Computed values

1. monoclinic IrLa4Se2S (space group P2/m, #10): r2SCAN+rVV10 mean Bader basin volume V_Bader of La 22.6 Å³, mean Bader basin volume V_Bader of Ir 34.0 Å³, mean Bader basin volume V_Bader of Se 33.3 Å³, mean Bader basin volume V_Bader of S 28.7 Å³
2. monoclinic Zn11CoY (space group C2/m, #12): r²SCAN mean Bader basin volume V_Bader of Y 15.8 Å³, mean Bader basin volume V_Bader of Co 13.6 Å³, mean Bader basin volume V_Bader of Zn 14.8 Å³
3. monoclinic GaNi2P (space group P21/c, #14): r²SCAN mean Bader basin volume V_Bader of Ni 11.2 Å³, mean Bader basin volume V_Bader of Ga 13.2 Å³, mean Bader basin volume V_Bader of P 14.0 Å³
4. monoclinic CuTi2Ge2 (space group C2/m, #12): r²SCAN mean Bader basin volume V_Bader of Ti 11.4 Å³, mean Bader basin volume V_Bader of Cu 14.0 Å³, mean Bader basin volume V_Bader of Ge 19.4 Å³
5. orthorhombic CrTaB2 (space group Amm2, #38): r²SCAN mean Bader basin volume V_Bader of Ta 12.0 Å³, mean Bader basin volume V_Bader of Cr 9.7 Å³, mean Bader basin volume V_Bader of B 8.8 Å³
6. monoclinic Fe2CeCl8 (space group C2/m, #12): r2SCAN+U+rVV10 mean Bader basin volume V_Bader of Ce 18.3 Å³, mean Bader basin volume V_Bader of Fe 12.7 Å³, mean Bader basin volume V_Bader of Cl 31.7 Å³
7. tetragonal In2Sc5Si (space group I4/mcm, #140): r²SCAN mean Bader basin volume V_Bader of Sc 13.8 Å³, mean Bader basin volume V_Bader of In 38.6 Å³, mean Bader basin volume V_Bader of Si 27.8 Å³
8. hexagonal OsZrAs (space group P-62m, #189): r²SCAN mean Bader basin volume V_Bader of Zr 13.3 Å³, mean Bader basin volume V_Bader of Os 19.2 Å³, mean Bader basin volume V_Bader of As 17.1 Å³